Calculated properties

1. tungsten molybdenum vanadium sulfide WMo2VS8 (Imm2), -3.6% biaxial strain in the (010) plane, other dimensions held: GFN1-xTB (tight binding) (remark: doubtful: it relaxed to a cell whose proportions differ from the given one's by over 8%) density of electronic states g(E) within roughly 0.4 eV on either side of the Fermi level 0.358 states/eV per atom, strain energy Es 24.81 meV per atom, half-trace of the in-plane stress tensor (compression negative) -7.130 GPa
2. Te2SeO9 (P-3m1), at 8 GPa: GGA-PBE a 5.252 angstrom, cell parameter along the c axis 6.432 angstrom, mass per unit volume 5.168 g cm⁻³, mean nearest-neighbour distance 1.828 angstrom, shortest bond length from Se to its first coordination sphere 1.788 angstrom, distance from selenium to the furthest atom in its first coordination sphere 1.788 angstrom